Computed values

[r2SCAN on HSE06 geometries] hafnon (HfO₄Si), Y_Hf-La_Hf, charge 0, spin 1, about C1 symmetry, nucleus: O with 1 Si at 1.66 Å and 2 Hf at 2.18 to 2.29 Å, 2.26 Å from the atom with the most spin (remark: the defect's images may have set the spin's place): ¹⁷O C_Q = 3.73 MHz, N↑ − N↓ in the atom's Voronoi cell = 0.317 electrons